Simulation summary

α-cristobalite SiO₂(101) slab bearing 4.9 single silanols (≡Si-OH) per square nanometer of surface, band of the antisymmetric W-F stretch of F bonded to W (the lower in wavenumber of 2 such; one mode per cell) at the reacting site after the step O-SiMe3* + WF6 → O-WF5* + SiMe3F (earlier: SiMe3(NMe2) binds at O-H and loses NMe2 as HNMe2), 1.6 nm² surface cell by r²SCAN+rVV10 (remark: such values missed their lab check in r2SCAN+rVV10; the product may have lower forms) → harmonic vibrational frequency 626 cm⁻¹, harmonic freq. (deuterated, H → D) 626 cm⁻¹
aqueous cleavage of the Si-H bond in Si(SiH₃)(OH)₂-H (Si cluster model) by HF with H₃O⁺, associative route in 1 M pre-associated etchant with 3 extra explicit solvent waters by DLPNO-CCSD(T)/CBS//B3LYP-D4 plus ωB97M-V/SMD solvation (remark: this method missed its lab check; the change with temperature is unreliable) → base-10 logarithm of the per-bond Eyring rate in s⁻¹ at 80 °C and a pre-associated etchant concentration of 1 mol L⁻¹ 0.6
elementary step Al(CH₃)₂Cl* → Al(CH₃)₂* + Cl* on the Al termination of Al₃Ti(110) at 6.4 nm⁻² I precoverage, supercell area of 1.4 nm² by r²SCAN+rVV10//rev-vdW-DF2 (remark: the same calculation in rev-vdW-DF2 missed its lab check on clean surfaces' barriers; the layer has a lower arrangement that the search missed; the saddle has no imaginary mode on a rigid slab; the surface itself rearranges; counts from the reactant's rearranged layer; the top may be too high, as its layer is in a higher form than the reactant's; it binds differently on the clean surface; the clean surface's value is doubtful) → ΔΔE_TS (covered − clean, each vs. gas phase) 1.39 eV
antipolar orthorhombic (Pbca) HfO2 with Er on 6.25% of the cation sites and compensating vacancies on 1.56% of the O sites, clamped to the polar phase's (111) plane at 0% biaxial strain, in its own lowest orientation, one quasi-random Hf30Er2O63 cell by HSE06 on r²SCAN+rVV10 geometries (remark: not checked against measurements; 4f levels left out) → E_HOMO − E_HOMO(polar Pca2_1 film), anion-aligned -0.12 eV, conduction band minimum relative to that of the polar Pca21 film (aligned at the anions) 0.43 eV
hydroxylated α-Al2O3(0001), with 15.3 bridging OH per nm², reaction O-H* + SiMe(NMe2)3 → O-SiMe(NMe2)2* + HNMe2 (first ligand exchange), 1.37 nm² cell by RPBE//r²SCAN+rVV10 (remark: r2SCAN+rVV10 missed its lab check on barriers) → barrier height ΔE‡ referenced to the adsorbed reactant state 3.19 eV, transition-state energy relative to the separated reactants 3.60 eV, E(TS) − E(adsorbed products) 2.76 eV, overall energy barrier including desorption (largest rise from any state to a subsequent one) 3.60 eV
amorphous InGaZnO₄ cooled from the melt at 3 K/ps, O atom (bonded to 1 In and 2 Ga; 3.35 Å from the defect) at an O vacancy (charge +2; the missing O was bonded to 1 In, 1 Ga and 1 Zn; nearest metals In at 2.1 Å, Ga at 2.4 Å, Zn at 2.7 Å, Ga at 3.6 Å and Ga at 3.7 Å) by r2SCAN (remark: such values missed their lab check; a learned potential made the glass; includes a lasting rearrangement of the glass) → electric quadrupole coupling constant C_Q of the O-17 nucleus 4.70 MHz, quadrupole asymmetry parameter η 0.74
a free-standing (100) film of 6 cation layers cut from antipolar orthorhombic (Pbca) HfO2, indexed on a 10.0 × 5.2 × 5.0 Å cell, with 2 H2O taken up on each face per 26 Å² cell by r²SCAN+rVV10 (remark: this method missed its lab check; the bare film is only metastable) → adsorption energy per H₂O relative to the bare film (negative if favorable) -2.016 eV
Al replacing Hf in the TiN(001)/m-HfO₂(010)/TiN(001) stack with 7.5 additional O per square nanometre, within the monoclinic HfO₂ layer, d = 5.8 Å from the electrode's outermost plane, interface 1, 7 O neighbours, 9.4×10¹³ cm^-2 by LAK (remark: one site in one model; not checked against measurements) → E^f with the electron chemical potential at the electrode Fermi level, referred to elemental fcc Al and hcp Hf 1.93 eV
bare silicon (111) in the adatom and rest-atom (2×2) reconstruction, surface Si atom (bonded to 3 Si, and to C of the adsorbate; 0.2 Å above the adsorbate-free surface's top heavy atom) beside intact adsorbed aniline, surface coverage 0.65 nm⁻² by r²SCAN ΔSCF on r²SCAN+rVV10 geometries (remark: the real surface's full reconstruction is left out) → Si 2p3/2 binding energy (referenced to the vacuum level of the adsorbate-free surface, calibrated to one measured line) 104.45 eV, binding energy offset of the silicon 2p3/2 photoemission peak from the substrate's own peak 0.38 eV, initial-state component of the Si 2p3/2 binding energy shift with respect to the substrate line 0.49 eV, final-state component of the Si 2p3/2 CLS (referenced to the substrate line) -0.11 eV
beta-Ga₂O₃, complex of a beryllium atom occupying a gallium lattice site and a tin atom occupying a gallium lattice site, 0 charge state, Ga sites with CN = 4 and CN = 6, Cs symmetry by RPBE at r²SCAN's lattice → average Be–O bond length over 3 bonds to the defect Be 1.643 Å
OH-terminated 4H-SiC(0001), one OH per outermost Si atom, ordered monolayer of the aminosilane C10H12F5NSi (O-H* + R-SiMe2(NMe2) → O-SiMe2R* + HNMe2, R = pentafluorophenyl), coverage 2.04 molecules nm⁻², 1 per surface cell by optB88-vdW on rev-vdW-DF2 geometries (remark: this kind of calculation missed its lab check; on the hexagonally stacked one of this polytype's two terraces; such changes were mostly too negative; the uncoated slab has two close forms, which differ in work function) → WF shift vs. uncoated substrate (flat-band vacuum-level step) 0.75 eV
zincblende ZnTe, complex of hydrogen in an interstitial position and hydrogen in an interstitial position, charge 0, nearly D2d symmetry, local vibrational mode: the highest of 4, mainly a stretch of H-H by r2SCAN → anharmonic fundamental frequency in the independent-mode approximation 3960 cm⁻¹, ν_anh(0→2) 7640 cm⁻¹, anharmonic fundamental wavenumber with deuterium substituted for both hydrogen atoms 2858 cm⁻¹, ν(H)/ν(D) (anharmonic) 1.385, anharmonic frequency shift relative to the harmonic value -6.4 %
perovskite CaTiO3 with 1 Bi for Ca and 1 K for Ca in 8 formula units, lowest arrangement found, stress-free, space group Pmm2 by r²SCAN+rVV10 (remark: not checked against measurements; functionals give different space groups) → effective coordination number (ECoN) of Bi 6, maximum bismuth offset with respect to its site in the ideal structure 0.48 Å, average K bond length 2.769 Å, length of the shortest bond to any potassium atom 2.570 Å, effective coordination number (ECoN) of K 11.4, maximum potassium offset with respect to its site in the ideal structure 0.11 Å
interstitial H in amorphous In-Ga-Mg oxide (In:Ga:Mg = 1:1:1), charge -1, as a hydroxyl whose O is bonded to Mg at 2.00 Å, In at 2.16 Å, In at 2.36 Å, with the next O 1.89 Å from H by r2SCAN (remark: a learned potential made the glass; this method's wavenumbers just missed their lab check) → O-H stretching frequency in the harmonic approximation 3378 cm⁻¹, R_O-H 0.984 Å, Bader charge on H 0.61 e
acetic acid adsorbed on fluorinated MgO(111), with 13.1 bridging F per nm², molecular adsorption, coverage 1.09 nm⁻² by ωB97M-V//r²SCAN+rVV10 (remark: not checked against measurements) → adsorption energy, negative when adsorption is favourable -0.29 eV
defect-free single crystal of body-centered cubic Mo, minimal cell that admits no slip, under tension along the (332) plane normal at 0 K, no transverse strain or shear, positive stress means tension by r2SCAN → normal component of stress at 18% extension 38.6 GPa, normal component of stress at 21% extension 41.2 GPa, normal component of stress at 24% extension 43.0 GPa, normal component of stress at 27% extension 44.4 GPa, normal component of stress at 30% extension 45.4 GPa, normal component of stress at 33% extension 45.8 GPa
gaseous Ga(OEt), name: ethoxogallium by binary-encounter-Bethe (BEB) theory on G0W0 levels//ωB97X-D3(BJ) (remark: this method missed its lab check) → maximum total ionisation cross section by electron impact 11.0 Å²
inverse spinel Zn₂SnO₄ (#91), barium atom occupying a tin lattice site by r²SCAN with HSE06 band edges (remark: a further charge may be stable) → minimum stable charge state -2 e
2H-WSe₂ (P63/mmc) with a substitutional Br_Se density of 3.2×10²⁰ cm⁻³ (1% of the Se sublattice), layered bulk, periodic dopants (q = 0), undoped r2SCAN+rVV10 cell, w/o SOC by LAK on r²SCAN+rVV10 geometries (remark: not checked against measurements) → VBM shift upon doping, with host-core alignment -0.016 eV, Bloch spectral weight of the VB edge 99 %, percentage contribution of bromine to the valence band maximum (VBM) 0.1 %, ΔEC on doping (host-core aligned) -0.052 eV, unfolded weight at the conduction band edge Ec 90 %, Br contribution to the conduction band minimum 1.7 %
amorphous ternary oxide containing gallium and zinc in a mole ratio of 5 to 1, Zn atom (bonded to 4 O; 3.02 Å from the defect) at interstitial H (charge -1; as a hydroxyl; nearest metals Ga at 2.4 Å, Ga at 2.6 Å, Ga at 2.7 Å, Zn at 3.0 Å and Ga at 3.2 Å) by r2SCAN (remark: such values missed their lab check; a learned potential made the glass; metals trap two of the electrons) → ⁶⁷Zn NQCC (C_Q) 20.8 MHz, quadrupole asymmetry parameter η 0.76
cubic BN, complex of a magnesium atom occupying a boron lattice site and a magnesium atom occupying a boron lattice site, charge -1, spin 1/2, about C2v symmetry, nucleus: Mg with 4 N at 1.82 to 1.86 Å, part of the defect, 1.86 Å from the atom with the most spin, mean of 2 alike by r²SCAN on HSE06 geometries (remark: the isotropic part lacks core polarization) → isotropic HFCC of magnesium-25 4.93 MHz, axial component b of the ²⁵Mg hyperfine tensor (A∥ = A_iso + 2b) -1.84 MHz
amorphous indium gallium zinc oxide with an atomic ratio of In:Ga:Zn = 3:1:1, O atom (bonded to 2 In and 1 Ga; 2.67 Å from the defect) at an O vacancy with one H 2.9 Å away (charge -1; as H on metal; the missing O was bonded to 2 In, 1 Ga and 1 Zn; the metals nearest to the vacant site are Ga at 1.4 Å, In at 2.0 Å, In at 2.2 Å, Zn at 2.4 Å and Ga at 3.2 Å) by HSE06 on r²SCAN geometries (remark: such values missed their lab check; a learned potential made the glass; the structure isn't a minimum in HSE06; it may ionize in a larger cell; metals trap two of the electrons, and in HSE06 such forms are almost never as stable as charge +1) → electric quadrupole coupling constant C_Q of the O-17 nucleus 2.83 MHz
a-SnO₂:H_i, sample #5, 156 atoms by HISS + transition-state theory with r²SCAN prefactors (remark: a learned potential made the glass; the activation energy is too high, to judge by measurements on In-Ga-Zn oxides) → Ea from an Arrhenius fit of the defect diffusivity over 100–400 °C, charge state +1 1.21 eV, log D0 (base 10, D0 in cm²/s) from the Arrhenius relation D = D0 exp(-Ea/kT), q = +1, 100 to 400 °C -1.2
pristine ruthenium (0001) substrate, Hf atom (bonded to 4 O, and to Ru of the surface) of intact adsorbed Hf(OtBu)4, surface coverage 0.63 nm⁻² by RPBE ΔSCF on r²SCAN+rVV10 geometries (remark: not checked against measurements; less sure for a transition metal in a compound) → core-level Hf 4f7/2 binding-energy shift (relative to Hf bonded to 4 O in gaseous Hf(OtBu)4, after adding the adsorbate-free surface's work function) -0.69 eV